Formula	Space group	Case	Method	Remark	Result
beta-magnesium molybdate	-	zinc at the magnesium position (site 2 of 2), 1 out of 4	SCAN	doubtful: it includes the strain energy of another functional's geometry	substitutional energy 3.34 eV
ScGaO₃	No. 194	neutral antisite scandium on the gallium sublattice, supercell size: 30 atoms, reference: pure elements	vdW-DF-C09	doubtful: it includes the strain energy of another functional's geometry	ΔE_f -5.01 eV
ZrNbMn₄	No. 164	(101̄0) surface plane, 12.5 Å thick	r²SCAN+rVV10	-	electron work function 3.99 eV
monoclinic Cu2SiS3	Cc	V substituting for Si, 1 in 6	PET-OMat-S (machine-learned potential)	-	substitutional energy -0.50 eV
Pt2Ag3	P2/m	neutral Ag vacancy (site 3 of 3), 30-atom cell	r2SCAN meta-GGA	-	N(E) within ~0.4 eV of E_F 0.461 states/eV per atom
Nb₅CrCN₅	No. 6	antimony at the niobium position (site 5 of 5), 1 out of 10	r2SCAN meta-GGA	not the ground state	N(E) within ~0.4 eV of E_F 0.328 states/eV per atom; spin polarisation of the electronic states near the Fermi level 9.49 %; net spin magnetic moment per cell 6.248 Bohr magnetons; maximum site-projected spin moment 2.832 Bohr magnetons
rhombohedral lanthanum gallate	No. 167	chromium at the gallium position, 1 out of 8	MS-PBEl	doubtful: it includes the strain energy of another functional's geometry	substitutional energy -1.07 eV
ZrSn₄S₇Se₃	No. 156	-	r²SCAN+D3(BJ)	-	length of lattice vector a 3.707 Å; c-axis length 30.06 Å
W2S2SeTe	Cm	sheet, 2 layers	HSE06+D3	-	energy of cleavage 0.42 J/m2
Li₄CaSb₂	No. 166	manganese at the lithium position (11-fold site), 1 out of 28	SCAN0	doubtful: the k-mesh, or the interpolation on it, may be too coarse	computed maximum bandgap in the neighbourhood of the Fermi energy 0.890 eV; net spin magnetic moment per cell 4 Bohr magnetons
ScAlTe₃	No. 148	-	SevenNet-l3i5 (machine-learned potential)	-	bulk modulus B_0 35 GPa
Ta₄SbS₇	No. 164	large pair separation	DFT-LDA	doubtful: it includes the strain energy of another functional's geometry	pair binding energy (negative = bound) 0.233 eV
ordered BaSe₀.₅Te₀.₅	No. 123	(1 1 0) surface plane, 10.1 Å thick	HSE06 hybrid DFT	-	ionization potential (IP) 4.79 eV
ordered In₀.₅Al₀.₅P	No. 8	arsenic at the phosphorus position (site 1 of 6), 1 out of 18	DFT (PBEsol)	-	substitutional energy 0.18 eV
H₆Cu₃ZnO₆Cl₂	No. 164	iron at the copper position, 1 out of 6	PBEsol+DMFT	-	largest local d moment surviving at long times in the paramagnet 3.814 Bohr magnetons; max. d-shell μ_inst 3.837 Bohr magnetons
CdAt₂	No. 43	-	optPBE-vdW	-	directional harmonic mean hole mass ⟨1/m_h*⟩⁻¹ 0.412 m0
NiAuAgIn₂	No. 156	-	GAM	-	N(E) within ~0.4 eV of E_F 0.476 states/eV per atom
CsK₃Mg₂Pb₂	No. 6	-	r2SCAN meta-GGA	-	enthalpy of formation -0.23 eV/atom
Ba₂LaTaO₆	No. 148	tellurium at the tantalum position, 1 out of 4	r2SCAN meta-GGA	-	length of lattice vector a 6.173 Å; c-axis length 14.85 Å; average of the 6 shortest interatomic distances from the doping site 2.062 Å; relative change in volume per atom 0.818 %
Hf6In2S	Fm-3m	-	r2SCAN meta-GGA	-	length of lattice vector a 9.179 Å
Sn₄Ge₂S₃Te₃	No. 6	neutral sulfur interstitial, cell size N_atoms = 24	HSE06 hybrid DFT	-	computed maximum bandgap in the neighbourhood of the Fermi energy 0.680 eV; computed energy gap between occupied and unoccupied states 0.680 eV
Sc₂FePt	No. 123	(1 1 0) surface plane, 6.7 Å thick	r2SCAN meta-GGA	-	surface energy per unit area 1.47 J/m2
RbScHgBr6	P312	(11-20) surface, 14.1 Å film	HSE06 hybrid DFT	-	mean NN distance 2.659 Å; slab thickness between the outermost nuclei 14.04 Å; minimum distance between any two atoms 2.468 Å
Ru₃IrCu₂Al₆	No. 123	neutral aluminum-site vacancy (next to 6 Al, 4 Cu and 4 Ir), cell size N_atoms = 48	r2SCAN meta-GGA	-	N(E) within ~0.4 eV of E_F 0.454 states/eV per atom
V₂Fe₃S₄	No. 8	-	r2SCAN meta-GGA	doubtful	N(E) within ~0.4 eV of E_F 0.620 states/eV per atom; spin polarisation of the electronic states near the Fermi level -16.43 %; maximum site-projected spin moment 2.514 Bohr magnetons
K₂MnGeF₆	No. 148	indium at the germanium position, 1 out of 4	optPBE-vdW	-	computed maximum bandgap in the neighbourhood of the Fermi energy 0.931 eV; computed energy gap between occupied and unoccupied states 0.285 eV
zinc-blende gallium nitride	No. 216	boron at the gallium position, 1 out of 16	r2SCAN meta-GGA	-	substitutional energy 0.40 eV
AsOF	No. 4	neutral arsenic-site vacancy, supercell size: 36 atoms, reference: pure elements	MS-PBEl	doubtful: it includes the strain energy of another functional's geometry	ΔE_f 5.12 eV
Ni4ZnO8	R-3m	neutral O vacancy (3-fold site), 26-atom cell, from the pure elements	DFT (PBEsol)	not the ground state; doubtful: the cell isn't fully relaxed	ΔE_f 1.78 eV
CaYPt₄Sn₂	No. 187	(112̄0) surface plane, 9.0 Å thick	HISS	-	computed band gap 0.00 eV
SbVO₄	No. 14	(0 0 1) surface plane, 10.3 Å thick	DFT (PBEsol)	not the ground state	mean NN distance 1.878 Å; slab thickness between the outermost nuclei 9.049 Å; minimum distance between any two atoms 1.687 Å
Fe5AlSi4	P4/mmm	(101) surface, 5.4 Å film	PBEsol+SOC	-	surface energy per unit area 3.16 J/m2